DFT results

Within CCSD(T)//ωB97X-D3(BJ), the gas-phase dissociative electron attachment e⁻ + SrMe2 → SrMe + CH3⁻ (remark: not checked against measurements) is found to have a 0 K thermochemical limit for the reaction of 1.91 eV.

Within scalar-relativistic Hartree-Fock, a pair of neutral V and Cu atoms in vacuum (lowest-energy state found, separate α and β spatial orbitals) (remark: unlike r2SCAN's) is found to have a N↑ − N↓ at 0.5 Å separation of 0.00.

An O atom (bonded to 2 Ga and 1 Zn; 3.22 Å from the defect) at an O vacancy (charge 0; the missing O was bonded to 1 Ga and 3 Zn; nearest metals Zn at 1.5 Å, Zn at 1.6 Å, Zn at 1.6 Å, Ga at 2.7 Å and In at 3.5 Å) in a-In–Ga–Zn–O with cation ratio In:Ga:Zn = 1:2:1 was studied in r²SCAN (remark: not checked against measurements; a learned potential made the glass; with the core hole its sign may differ), where its initial-state ΔBE(O 1s) vs. the O mean in the defect-free film equals -0.22 eV and its change in the atom's initial-state O 1s binding energy on introducing the defect equals -0.22 eV.

CH3C(CH2)CH3(a) → CH3C(CH2)CH2(a) + H(a) on the Mo(110) facet was studied in r2SCAN+rVV10//rev-vdW-DF2 (remark: the same calculation in rev-vdW-DF2 missed its lab check), where its activation energy from the adsorbed reactant equals 0.40 eV and its E_TS − E(gas-phase reactant) equals -1.41 eV.

Within r2SCAN + a Boltzmann size-effect model, orthorhombic Mg2Cu in No. 70 ((100)-oriented top face, current lying in the (100) plane and normal to [010], single-crystalline, specularity p = 0, setting with a < b < c) (remark: not checked against measurements; its bulk resistivity comes from a calculation that missed its lab check) is found to have a thin-film resistivity at 295 K and 5 nm thickness of 22.1 μΩ-cm, a thin-film resistivity at 295 K and 10 nm thickness of 15.5 μΩ-cm and a thin-film resistivity at 295 K and 20 nm thickness of 11.6 μΩ-cm.

an O vacancy in amorphous InGaZnO4 (cooled at 270 K/ps) (168-atom sample no. 3, Fermi level at the conduction band minimum, against ½O2) was studied in r²SCAN (remark: a learned potential made the glass; not checked against measurements), where its formation energy of the most favorable site in the +2 charge state equals 2.09 eV and its formation energy of the most favorable site in the 0 charge state equals 2.24 eV.

TiF3(NH2) → TiF2(NH2) + F (gas phase) was studied in r2SCAN-D4//ωB97X-D3(BJ) (remark: not checked against measurements), where its bond cleavage energy at 0 K equals 6.02 eV.

An O atom (bonded to 4 Zn at 1.93 to 2.01 Å) in a-In–Ga–Zn–O with cation ratio In:Ga:Zn = 1:1:4 (defect-free quenched configuration #1) was studied in r²SCAN (remark: such values missed their lab check; a learned potential made the glass; the sign means little, as η is near 1), where its nuclear quadrupole coupling constant C_Q of ¹⁷O equals -2.54 MHz and its η_Q equals 0.96.

Within ωB97M-V//ωB97X-D3(BJ), SiF2(OSiH3)⁻(g) → SiF(OSiH3)(g) + F⁻(g) (remark: not checked against measurements) is found to have a dissociation energy at 0 K of 3.41 eV.

Within r²SCAN, a H(i) center in hexagonal zirconium (Zr) in No. 194 (p(H2) = 1 bar, compound formation neglected) (remark: beyond the dilute limit, so only a formal value) is found to have a base-10 logarithm of the solid solubility of hydrogen at 100 °C in atoms per matrix atom of 4.0, a base-10 logarithm of the solid solubility of hydrogen at 400 °C in atoms per matrix atom of 0.9 and a base-10 logarithm of the solid solubility of hydrogen at 800 °C in atoms per matrix atom of -0.6.

Within ωB97X-D3(BJ), gaseous RuBr2(CO)3⁻ (doublet, anion of: dibromotricarbonylruthenium) is found to have a min. Hirshfeld spin on one CO ligand of 0.08 and a highest Hirshfeld spin density on any one CO ligand of 0.12.

copper atom in place of aluminum at the Σ5 [001](210) symmetric tilt grain boundary in L12 Al3Sc (1 solute atom per 1.12 nm²) was studied in r²SCAN (remark: not checked against measurements), where its change in Griffith work of interfacial separation per solute atom (Rice-Wang, negative if embrittling), solute kept at the site where cleavage finds it equals 0.83 eV, its solute-induced change in work of separation, without solute migration to a more stable surface site equals 0.12 J m⁻² and its E_seg^FS (substitutional in bulk Al3Sc → as-cleaved surface site, negative = bound) equals 0.20 eV.

The reaction SiH3Me → SiH2Me* + H* (opening one of the surface's Si-Si bonds; SiH3Me = methylsilane) on Si(100)-(2×1) with two Cl per dimer, one on each dimer atom (1.18 nm² surface unit cell, gas-phase pressure of 10 Pa) was studied in transition-state theory on r2SCAN+rVV10 (remark: this method missed its lab check on sticking probabilities; a higher saddle may lie on the way; with estimated vibrations), where its log10 of the prefactor of the reaction from the adsorbed state in s⁻¹ at 250 °C equals 10.9 and its log10(k/s⁻¹) from the adsorbed state at 250 °C equals -9.7.

CH2NH(a) → CH2N(a) + H(a) on the Co(0001) facet was studied in RPBE//rev-vdW-DF2 (remark: not checked against measurements), where its ΔE_rxn (species adsorbed separately) equals -0.42 eV.

Within r2SCAN+rVV10, an inhibitor layer of butanal (bound by butanal → C4H7O* + ½ H2) on bare (111) face of platinum (0.6 molecules per nm² in a 1.67 nm² surface cell) is found to have a projected vdW area of the molecules per unit surface area, overlaps counted once of 0.17, a diameter of the largest gap in the layer of 10.3 Å and a mean height of the topmost atoms of the molecules above the surface of 4.3 Å.

hexagonal BaPtSb in No. 187 was studied in PBEsol + Boltzmann transport with electron-phonon scattering (remark: the same calculation in r2SCAN missed its lab check; without dispersion, so weakly bound layers or chains may lie too far apart), where its electron-phonon resistivity at 295 K along [100] equals 38.3 μΩ-cm, its phonon-limited electrical resistivity along c at 295 K equals 387 μΩ-cm, its resistivity due to phonon scattering at T = 295 K (1/σ_avg, with σ averaged over directions) equals 54.7 μΩ-cm and its carrier mean free path of the electrons at 295 K, as the ρλ product over the electron-phonon resistivity equals 2.69 nm.